{"formula": "F-doped silicon oxide (SiOF) with 7 at.% F (amorphous Si36F8O68 model)", "case": "reaction Si-F + HCl → Si-Cl + HF of one molecule with one Si-F bond, at one 1.58 Å bond picked for a low product, with the attacked Si bonded to 1 F and 3 O, and the leaving F to 1 Si, in the product", "xc": "r2SCAN+rVV10", "remark": "the glass is a bond-switching model", "distance from the attacked Si to the molecule's Cl [Å]": 2.02}